Computed values

With PBEsol ΔSCF on r2SCAN+rVV10 geometries, we obtain for a C atom (in CH3; bonded to 3 H, and to 3 Rh of the surface) of the adsorbed product of the step Pt(MeCp)Me3 → Pt(MeCp)Me2* + Me* on bare Rh(111) (coverage 1.01 per nm²) (remark: not checked against measurements; the product may have lower forms) a core-level C 1s binding-energy shift (relative to C bonded to 3 H and C in gaseous Pt(MeCp)Me3, after adding the adsorbate-free surface's work function) of -1.46 eV.
Calculations on the removal of one surface atom as H2O(g) on surface of amorphous HfO2, initially clean, with HCl adsorbed at an areal density of 10.0 nm⁻² (surface unit cell of 1.20 nm²) with r2SCAN+rVV10 (remark: not checked against measurements; a rebuilt layer, which a real surface needn't reach; an upper bound; one patch of a glass that a learned potential made) yield a removal energy (at the easiest site found, with any ligands taken from the surface) of 1.25 eV.
With PBEsol ΔSCF on r2SCAN geometries, we obtain for Li_i-P_N in GaN (gallium mononitride) (charge +1, atom: P with 4 Ga at 2.21 to 2.23 Å and 1 Li at 2.54 Å, part of the defect) (remark: such values missed their lab check, which had only other elements) a core-level P 2p binding-energy shift (relative to P on Ga's site at charge +2) of -5.21 eV.
With LC-ωPBE-D3(BJ)/SMD//B3LYP-D4, we obtain for the wet-etch step in which aqueous OH⁻ breaks the Zr-O bond of the ZrO2 cluster model Zr(OH)3-OZr(OH)3 (hydrolysis reaction, 6 additional explicit waters, etchant concentration 1 mol/L) (remark: this method missed its lab check; includes the metal's uptake of water; the metal may hold too few waters; forms with a further bridge, which can be much lower, were left out) a Gibbs energy of the reactant complex relative to the separated reactants (25 °C) of -125.8 kJ/mol, a Gibbs energy of the transition state relative to the separated reactants (Zr-O breaks, 25 °C) of -81.5 kJ/mol and a Gibbs energy of the product complex relative to the separated reactants (25 °C) of -108.8 kJ/mol.
Calculations on the Mo(321) step surface with an atomic N adlayer (10.8 at./nm² of N) with BEEF-vdW on rescaled rev-vdW-DF2 geometries (remark: the same calculation in rev-vdW-DF2 missed its lab check on pure metals) yield a mean adsorption energy per N atom (N taken from gaseous NH3 minus 3/2 H2, negative if exothermic) of -0.55 eV.
Calculations on the etch step Br2(g) → Br (held as an anion, near the surface but with no covalent bond to it) + Br (on the site's own Ge and its neighbour Ge), with the surface's Ge-Ge parted (the first reaction of Br2 near the Ge-Ge back bond of (*Ge)(*GeH)2GeBr) on Ge(110), with one H on each top Ge atom (1.36 nm² cell) with r2SCAN+rVV10 yield a Br-Br distance at the transition state (a bond that the reaction breaks) of 2.65 Å and a lower bound on the transition state's imaginary frequency of 23 cm-1.
Calculations on O_As-As_Ga in GaAs (gallium monoarsenide) (charge 0, spin 1/2, about C3v symmetry, nucleus: As with 3 As at 2.49 Å, part of the defect and with the most spin) with hybrid DFT (HSE06) (remark: this charge is never the stable one; the cell is far too small for this state; the isotropic part lacks core polarization; in a test radical the isotropic part was over 25% off the all-electron value) yield a principal ⁷⁵As hyperfine value (smallest in size) of 674 MHz, a principal ⁷⁵As hyperfine value (middle in size) of 674 MHz and a principal ⁷⁵As hyperfine value (largest in size) of 727 MHz.
With RPBE on rescaled rev-vdW-DF2 geometries, we obtain for Si-terminated Mo3Si(110) with one Mo atom 2.4 Å below the surface replaced by Ir (remark: the same calculation in rev-vdW-DF2 missed its lab check on pure metals) a substitution energy (Ir taken from solid Ir, Mo returned to solid Mo) of 0.40 eV and a segregation energy (from the like site 4.1 Å deep, negative if this site is favored) of -0.29 eV.